Simulation summary

Task: estimate the MACE-MPA-0 (machine-learned potential) result for the (001) face of BaAgCrTe3 (space group P2_1/m) (film thickness 9.5 Å).
Answer: specific surface energy 0.28 J m-2